Simulation summary

Mg3GaN (Pm-3m) by r²SCAN -> magnetization M 0.00 μB per atom
Na<sub>4</sub>CdP<sub>2</sub> (R-3m, rhombohedral) by r²SCAN -> elastic shear modulus 14 GPa, Young's modulus E 35 GPa
CsVI<sub>3</sub> (P6<sub>3</sub>/mmc, hexagonal) by r²SCAN+rVV10 -> E<sub>f</sub> -1.26 eV per atom
HgP (C2/m, monoclinic) by HSE06 -> calculated lowest direct bandgap 1.41 eV
YMgCo<sub>2</sub>Ni<sub>2</sub> (Imm2, orthorhombic), (100) surface by r²SCAN -> γ<sub>surf</sub> 1.74 J/m2
KLi<sub>2</sub>Sb (Pmmn, orthorhombic) by r²SCAN+rVV10 -> ρ 2.68 g/cm³, ΔE vs. competing phases -17 meV per atom, cohesive energy 2.43 eV per atom
LiAg2Cl3 (Cmc21) by r²SCAN -> bulk elastic modulus 24 GPa
Hf<sub>3</sub>SnO<sub>8</sub> (P2, monoclinic), (010) surface by r²SCAN -> γ<sub>surf</sub> 1.48 J/m2